DFT results

At the DFT-r2SCAN level, a neutral La vacancy defect (VLa) (next to 3 Pd) in La$_{8}$PtPd$_{5}$ [I-4] (28-atom cell) shows a mean outward shift of the defect site's first shell of neighbours of 0.375 Å and a largest shift of a host atom of 1.441 Å.
According to DFT-r2SCAN, a neutral Au vacancy defect (VAu) in Au$_{3}$In [Pm-3m] (32-atom cell) has a mean outward shift of the defect site's first shell of neighbours of -0.071 Å and a largest shift of a host atom of 0.125 Å.
According to DFT-r2SCAN, a neutral Cu vacancy (next to 12 Cu) in Ag4Cu3 [R-3m] (28-atom cell) has a mean outward shift of the defect site's first shell of neighbours of -0.059 Å and a largest shift of a host atom of 0.119 Å.
According to DFT-r2SCAN, a neutral Cu vacancy defect (VCu) (site 2 of 2) in Ni$_{3}$Cu$_{4}$ [I4/mmm] (35-atom cell) has a mean outward shift of the defect site's first shell of neighbours of -0.032 Å and a largest shift of a host atom of 0.040 Å.